When amorphous PdAl (melt-quenched) is calculated with r2SCAN on PBEsol geometries (remark: a learned potential made the glass), the density of states at the Fermi level is 0.28 states/(eV atom) and the energy above the P213 crystal is 0.214 eV/atom. When randomly distributed substitutional P on Si sites in WSi₂ (space group I4/mmm, no. 139) (3.2 defects per 100 lattice sites, i.e. 5% of the Si sublattice) is calculated with LDA on PBEsol geometries, the density of states at the Fermi level is 0.17 states/(eV atom). When randomly distributed substitutional Al on Ta sites in TaC (space group Fm3̄m, no. 225) (12.0 defects per 100 lattice sites, i.e. 24% of the Ta sublattice) is calculated with LDA on PBEsol geometries, the density of states at the Fermi level is 0.25 states/(eV atom). When randomly located carbon interstitial defects (C_i) in NiSi (space group Pnma, no. 62) (3.1 per 100 host sites, initial site from a DFT search) is calculated with r2SCAN on PBEsol geometries (remark: the interstitials may not be on their most stable site), the density of states at the Fermi level is 0.28 states/(eV atom). We ran PBEsol on antisite disorder in Os2Al3 (space group I4/mmm) (long-range order parameter 0.75, where 1 is ordered and 0 random, begun with parallel moments) and found that its density of states at the Fermi level is 0.36 states/(eV atom) and its energy above the perfect crystal is 0.166 eV/atom. When a free-standing 1.17 nm thick (001) film of MoSi2 (space group I4/mmm) (9 atomic layers, both faces Si-terminated and cut 1.29 Å above the next Mo layer, with 9.7 O atoms/nm² adsorbed in an ordered layer on the top face) is calculated with PBEsol on rescaled r2SCAN geometries (remark: partly reconstructed from the ideal cut), the density of states at the Fermi level (per atom of the conductor) is 0.242 states/(eV atom). When a freestanding 0.67-nm-thick (111)-oriented thin film of Nb (space group Im3̄m, no. 229) (7 ML thick) is calculated with r2SCAN (remark: magnetic here, unlike the bulk, perhaps spuriously; functionals differ widely on its moments), the density of states at the Fermi level is 0.810 states/(eV atom). We ran r2SCAN on PBEsol geometries on randomly located carbon interstitial defects (C_i) in CoSi (space group P2₁3, no. 198) (3.1 defects per 100 lattice sites) (remark: the interstitials may not be on their most stable site) and found that its density of states at the Fermi level is 0.26 states/(eV atom).